With r2SCAN+rVV10, we obtain for Na3Li4Ag2As3 in Cc, monoclinic a net spin moment of 0.00 μB per atom.
Calculations on scheelite-type HoAsO4 with r2SCAN+rVV10 (remark: 4f moments left out) yield a net spin moment of 0.00 μB per atom.
With r²SCAN, we obtain for CsAuO in I4/mmm a net spin moment of 0.00 μB per atom.